| Compound | Symmetry | System | Functional | Remark | Result |
|---|---|---|---|---|---|
| non-crystalline In–Ga–Zn oxide with [In]:[Ga]:[Zn] = 5:1:6 | - | O atom (bonded to 2 In and 2 Zn; 3.91 Å from the defect) at interstitial H (charge -1; as H on metal; nearest metals Zn at 1.6 Å, In at 2.0 Å, In at 3.3 Å, In at 3.3 Å and Zn at 3.4 Å) | r²SCAN | not checked against measurements; a learned potential made the glass; usually not the lowest form at this charge; without the cell's charged background, about 0.2 eV higher per unit of positive charge; with the core hole its sign may differ | O 1s binding energy shift without final-state effects, relative to the O average in the defect-free film -0.14 eV; ΔEB(O 1s, initial state) with respect to the same site in the defect-free cell 0.02 eV |
| the reaction CCHCHC* → CHCHC* + C* on Al-terminated Ni2Al3(10-11) | - | - | RPBE//rev-vdW-DF2 | - | forward activation barrier from the adsorbed reactant 1.53 eV |
| amorphous In-Ga mixed oxide with a molar In-to-Ga ratio of 1:5 | - | O atom (bonded to 3 Ga; 2.99 Å from the defect) at interstitial H (charge +1; as a hydroxyl; nearest metals Ga at 2.3 Å, Ga at 2.5 Å, In at 2.5 Å, Ga at 2.6 Å and Ga at 3.0 Å) | HSE06 on r2SCAN geometries | such values missed their lab check; a learned potential made the glass | ¹⁷O quadrupolar coupling constant C_Q 5.77 MHz |
| BP | No. 216 | under uniaxial tension along [111], all other stress components relaxed | RPBE | - | true stress in tension at 1% strain 3.82 GPa; true stress in tension at 2.5% strain 9.18 GPa; true stress in tension at 5% strain 17.1 GPa; true stress in tension at 7.5% strain 23.6 GPa; true stress in tension at 10% strain 28.6 GPa; true stress in tension at 12.5% strain 31.9 GPa |
| TaN | No. 189 | C bound to the Ta vacancy, the lowest of the inequivalent Ta sites, C next to 1 N, host N displaced off the lattice sites, including the vacancy's formation, C taken from CH4 with release of H2, removed Ta referred to the pure element | RPBE on rescaled r2SCAN geometries | not checked against measurements; a site further from the vacancy may bind it more | heat of solution without zero-point correction 6.60 eV; zero-point-corrected dissolution energy (zero-point term from r²SCAN) 6.08 eV |
| amorphous In-Ga mixed oxide with a molar In-to-Ga ratio of 2:1 | - | O atom (neighbours Ga at 1.88 Å (which has 5 O), In at 2.07 Å (5 O), In at 2.22 Å (6 O); 3.53 Å from the defect) at an O vacancy (charge +2; the missing O was bonded to 2 In and 1 Ga; nearest metals Ga at 2.6 Å, In at 2.6 Å, In at 2.8 Å, In at 3.2 Å and In at 3.4 Å) | HSE06 ΔSCF on r2SCAN geometries | not checked against measurements; a learned potential made the glass; includes a lasting rearrangement of the glass; without the cell's charged background, about 0.2 eV higher per unit of positive charge | O 1s core-level shift (CLS) from the mean O binding energy in the pristine film -0.22 eV |
| non-crystalline In–Ga–Zn oxide with [In]:[Ga]:[Zn] = 2:3:1 | - | O atom (bonded to 4 Ga at 1.87 to 2.14 Å), defect-free, melt-quenched sample 3 | r2SCAN with semicore states | such values missed their lab check; a learned potential made the glass | ¹⁷O quadrupolar coupling constant C_Q 2.68 MHz |
| diamond(111) with full H coverage, i.e. one H for each top C atom | - | reaction C-H* + ZnEt2 → C-ZnEt* + C2H6 (ligand exchange on a hydrogen-ended surface), 0.88 nm² supercell | rev-vdW-DF2//r2SCAN+rVV10 | not checked against measurements | adsorption energy before reaction (negative if bound) -0.41 eV; E_rxn (separated products vs. separated reactants) -0.15 eV; reaction energy excluding product desorption (separated reactants to adsorbed products) -0.37 eV; energy of desorption of the gaseous product 0.21 eV |
| Os2Al3 | I4/mmm | free-standing 1.18 nm diameter [110] nanowire, 35 atoms per repeat, as Al21Os14 | PBEsol on rescaled r2SCAN geometries | partly reconstructed from the ideal cut; its moments gain little, and may vanish with more k-points | maximum atomic magnetic moment 0.47 μ_B; min. on-site moment μ_min (negative if antiparallel to μ_max) 0.00 μ_B; net magnetic moment per 35-atom cell (sum of atomic moments) 0.91 μ_B |
| amorphous SiOₓ with x = 1.75 (modelled as Si40O70) | - | reaction Si-Si + HBr → Si-Br + H-Si of one molecule with one Si-Si bond, at one 2.35 Å bond picked as typical, with the attacked Si bonded to 3 O and 1 Si, and the leaving Si to 3 O and 1 Si at angles of 106°, 109° and 117° to the bond | PBE0-D3(BJ) on r2SCAN+rVV10 geometries | the glass is a bond-switching model | calculated band gap Eg at Γ of the pristine host (no molecule present) 6.54 eV; calculated Γ–Γ gap of the periodic cell at the reactant-complex geometry 6.52 eV; calculated zone-center band gap of the transition-state supercell 5.88 eV; calculated Eg(Γ) of the product cell 6.14 eV |
| zinc-blende GaAs | F-43m | Be on Ga's site next to O on As's site, charge 0, C3v symmetry, local vibrational mode: the highest of 3, 2-fold degenerate | r²SCAN | - | ω_harm 561 cm-1; ω_harm (64-site cell, 1 k-point) 567 cm-1 |
| hydroxylated monoclinic HfO2(-111), with 2.3 terminal OH, 2.3 bridging OH and 2.3 H2O per nm² | - | C atom (bonded to H and 2 O) of intact adsorbed HCOOH, coverage 0.76 per nm² | r2SCAN on r2SCAN+rVV10 geometries | at best metastable, as a reacted form is lower; less sure, as electrons probably drifted into a level that the hole pulls down | Bader charge of C with the core hole (hole charge included) 0.52 e; Bader electrons gained by the adsorbate upon core-hole creation (overestimates the charge transfer) 0.36 |